[r2SCAN meta-GGA] NaMgAl(CN2)F4 (space group Pnma): formation energy from the elements = -2.4 eV atom⁻¹
[vdW-DF-cx] rock-salt SnSb (space group #225): formation energy from the elements = 0.0 eV atom⁻¹
[r2SCAN+rVV10] kaolinite Al2Si2O5(OH)4: formation energy from the elements = -2.5 eV atom⁻¹; vs observed: formation enthalpy = -4133 kJ/mol, or -2.52 eV/atom (kaolinite, 298 K)
[r2SCAN+rVV10] YZnSbTe (space group #160): formation energy from the elements = -0.9 eV atom⁻¹
[r2SCAN+rVV10] MoO2F2 (space group #42): formation energy from the elements = -2.5 eV atom⁻¹; vs observed: MoO2F2 (phase not stated): formation enthalpy = -1200 kJ/mol (298 K)
[r2SCAN+rVV10] TaMoTe4 (space group R3m): formation energy from the elements = -0.3 eV atom⁻¹
[r2SCAN+rVV10] KBSe2 (space group C2/c): formation energy from the elements = -0.7 eV atom⁻¹
[r2SCAN+rVV10] TaSeF3 (space group #36): formation energy from the elements = -2.6 eV atom⁻¹